Calculated properties

derived from displacements and Berry phases for the dielectric response (r²SCAN+U) predicts that AlCr2O12V3 (C2/m, monoclinic) has a lowest polar phonon frequency of 137 1/cm.
r²SCAN+U gives B2CrO6Ru (R-3, rhombohedral) a ρ_calc of 5.03 g/cm^3 and a decomposition energy ΔEd (compound minus competing phases) of 33 meV per atom.